Computed values

| formula | symmetry | method | modulus of rigidity (G) [GPa] | Young's modulus E [GPa] | ν | density ρ [g/cm³] | bulk modulus [GPa] | universal elastic anisotropy index |
|---|---|---|---|---|---|---|---|---|
| Ca2CuIn | P4/mmm | r2SCAN meta-GGA | 22.7 | 57.1 | 0.26 | 4.28 | 39.4 | 1.1 |
| Eu2O2Br | C2/m | r2SCAN meta-GGA | 25.3 | 66.0 | 0.30 | 6.66 | 55.3 | 0.51 |
| K2P3 | Fmmm | r²SCAN+rVV10 | 11.4 | 28.9 | 0.27 | 2.03 | 20.9 | 0.28 |
| MnIr3Al2 | P4/mmm | r2SCAN meta-GGA | 128 | 326 | 0.27 | 13.9 | 238 | 0.12 |
| Sc3CoRu2Sn3 | P-62m | r2SCAN meta-GGA | 52.6 | 139 | 0.32 | 7.67 | 126 | 0.26 |
| C10H18CdO9 | C2/c | r²SCAN+rVV10 | 8.3 | 21.4 | 0.29 | 1.95 | 14.9 | 1.2 |
| ScMnSi2 | Pbam | r2SCAN meta-GGA | 95.3 | 220 | 0.15 | 4.36 | 103 | 0.13 |
| SrPdF6 | R-3m | r2SCAN meta-GGA | 25.1 | 66.8 | 0.33 | 4.89 | 64.2 | 1.1 |
| Ti3Ni3GeSi2 | P-62m | r2SCAN meta-GGA | 94.2 | 240 | 0.28 | 6.25 | 179 | 0.33 |
| Y2RuPt | P4/mmm | r2SCAN meta-GGA | 46.9 | 125 | 0.33 | 9.71 | 122 | 0.04 |
| Ta6MnGa2 | P-62m | r2SCAN meta-GGA | 89.3 | 234 | 0.31 | 14.3 | 208 | 0.84 |
| ScTi4Ni5 | P4/mmm | r2SCAN meta-GGA | 48.2 | 131 | 0.36 | 6.32 | 150 | 0.30 |
| GaZr2Te4 | C2/m | r²SCAN+rVV10 | 20.1 | 48.8 | 0.22 | 5.91 | 26.7 | 0.62 |
| Sr2Ca2Sb2S | I4/mmm | r²SCAN+rVV10 | 28.3 | 69.2 | 0.22 | 3.87 | 41.9 | 0.71 |
| W2FeB2 | Immm | r2SCAN meta-GGA | 200 | 496 | 0.24 | 14.3 | 318 | 0.31 |
| YPdPtAg | Pmmm | r2SCAN meta-GGA | 48.7 | 130 | 0.34 | 11.5 | 132 | 0.50 |